formula	system	functional	remark	result
H interstitial in amorphous In-Y-O (In:Y = 5:1)	mean over sites	HSE06 (relaxed in HSE06)	a learned potential made the glass; not checked against measurements	lowest one-hop O–O proton transfer barrier, q = +1 0.68 eV
oxygen vacancy in amorphous In–Sn–O (In:Sn = 5:1)	mean over 10 sites with 4 In around the O site	hybrid DFT (HSE06)	a learned potential made the glass; not checked against measurements	minimum single-hop barrier for vacancy migration, q = +2 0.71 eV
H interstitial in amorphous Sn-Zn-O (Sn:Zn = 2:1)	mean over sites	HSE06 (relaxed in HSE06)	a learned potential made the glass; not checked against measurements; in r2SCAN it would probably ionise first at most sites; a larger cell would probably lower r2SCAN's barrier at some sites	ΔE‡ of the lowest-barrier H hop among metals, defect charge -1 0.83 eV
interstitial F in a non-crystalline In-Ga-Zn mixed oxide (In:Ga:Zn = 2:3:1 by moles of metal)	mean over sites	DFT (r2SCAN)	a learned potential made the glass; not checked against measurements; a lower hop is often missed; one hop doesn't show how mobile it is	minimum migration barrier for a single F hop in the -1 charge state 1.10 eV
interstitial O in amorphous In-Ga oxide (In:Ga = 1:5)	mean over sites	DFT (r2SCAN)	a learned potential made the glass; not checked against measurements; it may sooner change its charge at most sites; a lower hop is often missed	lowest single-hop barrier (charge 0, the O-O bond passes to another pair of O) 1.04 eV
F interstitial in amorphous Ga-Zn-O (Ga:Zn = 5:1)	mean over sites	HISS	a learned potential made the glass; not checked against measurements; a lower hop is often missed; one hop doesn't show how mobile it is	minimum migration barrier for a single F hop in the -1 charge state 0.87 eV
an interstitial N2 molecule in amorphous Ga-Zn oxide (Ga:Zn = 1:2)	mean over sites beside voids	DD-PBE0	a learned potential made the glass; not checked against measurements; a lower hop is often missed; one hop doesn't show how mobile it is	lowest activation barrier ΔE‡ for single-step N2 migration (charge 0) 1.63 eV